amorphous SiO<sub>2</sub> capped with amorphous HfO<sub>2</sub>, Hf atom (bonded to 8 O at 2.10 to 2.42 Å; 4.6 Å from the defect's centre; 2.0 Å into the amorphous HfO2 from the interface) at interstitial O (charge +2; 5.4 Å into the amorphous HfO2 from the interface) in a stack / r2SCAN ΔSCF on HSE06 geometries (remark: atoms' shifts narrowly missed their lab check; one small model of the interface; includes a wider rearrangement of the stack; the frozen core made Hf's shifts 21% too large in test molecules) / core-level Hf 4f binding-energy shift (relative to the same atom without the defect) 0.12 eV
reaction Mo((CH3)3CN)2(N(CH3)2)2* → Mo((CH3)3CN)(N(CH3)2)2* + (CH3)3CN* on Si-terminated Mo5Si3(110) / optB88-vdW//rev-vdW-DF2 (remark: the same calculation in rev-vdW-DF2 missed its lab check) / activation barrier from the adsorbed reactant 1.15 eV / energy of the transition state relative to the gas-phase reactant -1.29 eV
Si-H scission by NH<sub>2</sub>O⁻ (aq., SiH(GeH<sub>3</sub>)<sub>2</sub>-H cluster for SiGe), extra explicit waters: 3, etchant: 1 M, mechanism: associative / ωB97M-V/SMD//B3LYP-D4 (remark: this method missed its lab check) / electronic energy of the reactant complex relative to the separated reactants -29.9 kJ/mol / electronic energy of the intermediate relative to the separated reactants (adduct) -52.0 kJ/mol / electronic energy of the second transition state relative to the separated reactants (Si-H breaks and 2 H transfers) 24.2 kJ/mol / electronic energy of the product complex relative to the separated reactants -94.9 kJ/mol
phosphorus at the coincidence-lattice interface between the (111) face of Rh and the (001) face of TiN, solute coverage 1 atom per 1.00 nm², 16:11 coincidence cell, 4.3° rotation, TiN strained 2.4% and -0.8% / r2SCAN (remark: not checked against measurements; an idealized interface, with no sites tried inside the TiN; the host has moments that may be an artifact) / free-surface segregation energy from a substitutional site in bulk Rh (negative if bound) (solute on the Rh fracture surface) -1.89 eV